First-principles data

KBaNbO₄ (#12) by r2SCAN, of the electrons alone -> index of refraction 1.752, birefringence magnitude 0.053
NaMgI₃ (#12) by diffusion Monte Carlo on cohesion (with LDA's fixed nodes, against r2SCAN) -> diffusion Monte Carlo correction to the cohesive energy 0.09 eV atom⁻¹
PbGeS3 (P21/c) by r2SCAN+rVV10 -> formation energy per atom -0.5 eV atom⁻¹
Ga2Al4O9 (P-3c1) by DD-r2SCANH with spin-orbit coupling -> calculated band gap 8.4 eV
NaNb₃O₆ (#182) by r²SCAN -> formation energy per atom -2.6 eV atom⁻¹
MgZrFeSn (#216) by r²SCAN -> magnetic moment per atom 0.0 μ_B/atom
Ti5Sn3C (P63/mcm) by r²SCAN -> V/N 17 Å³ per atom
Cs3P7 (P41) by r2SCAN, at 300 K with vibrations -> phonon-corrected volume V at 300 K from the r2SCAN meta-GGA 36.44 Å³ per atom